Compound & Symmetry & System & Theory & Result \\
\hline
KHSeO$_{3}$ & P$\bar{1}$ & (001) surface, 11.7 Å thick film & r²SCAN+D4 & electron affinity (EA) 0.75 eV \\
Mn$_{3}$Ni & P6$_{3}$/mmc & - & HSE & density of states within about 0.2 eV of the Fermi energy 0.347 states/eV per atom \\
SrMgGa$_{4}$ & P6/mmm & (11$\bar{2}$0) surface, 9.1 Å thick film & r²SCAN & surface energy 0.72 J/m^2 \\
Cs$_{3}$Ag$_{3}$P$_{2}$ & R$\bar{3}$m & - & PET-OMat-S+D3(BJ) (machine-learned potential) & Hill shear modulus 5.54 GPa; Hill-averaged Young's modulus 15.22 GPa; single-crystal elastic constant C11 29.48 GPa; single-crystal elastic constant C12 8.79 GPa; single-crystal elastic constant C13 18.19 GPa; single-crystal elastic constant C33 43.39 GPa \\
Y$_{3}$GaS$_{6}$ & Cmc2$_{1}$ & lead-on-gallium substitution (Pb$_\text{Ga}$), 1 of 4 replaced & r²SCAN & M$_{tot}$ per cell 1 Bohr magnetons; max. atomic spin moment m$_{s}$ 0.260 Bohr magnetons \\
MgAu6 & P4/mmm & - & HSE & density of states within about 0.4 eV of the Fermi energy 0.238 states/eV per atom \\
HgHI & P1 & two-dimensional (2D) nanosheet, 2-layer & HSEsol & electron affinity (EA) 4.21 eV \\
SrLaPt$_{2}$P$_{2}$ & P6$_{3}$/mmc & neutral interstitial platinum (Pt$_\text{i}$), periodic cell with 48 atoms & r²SCAN & density of states within about 0.4 eV of the Fermi energy 0.296 states/eV per atom \\